We ran r2SCAN+rVV10 on Cs<sub>4</sub>Re<sub>6</sub>Se<sub>13</sub> (C2/c, #15) and found that its electron mass (at 2° from the normal to the ab plane) is 1.3 m_e, its electron mass (along b) is 1.9 m_e and its electron mass (at 2° from a) is 6.8 m_e.
We ran r2SCAN+U on V<sub>3</sub>O<sub>4</sub>F<sub>2</sub> (P-1, #2) and found that its electron mass (at 8° from c) is 1.5 m_e, its electron mass (at 15° from [1−10]) is 4.4 m_e and its electron mass (at 22° from [110]) is 7.0 m_e.